First-principles data

## amorphous-phase InGaZnO₄, O atom (bonded to 3 In; 2.80 Å from the defect) at an O vacancy (charge +2; the missing O was bonded to 3 In and 1 Ga; nearest metals Ga at 2.2 Å, In at 2.2 Å, In at 2.3 Å, In at 2.6 Å and Ga at 3.4 Å)
HSE06 on r²SCAN geometries results
remark: such values missed their lab check; a learned potential made the glass
quadrupole coupling C_Q of ¹⁷O: 5.09 MHz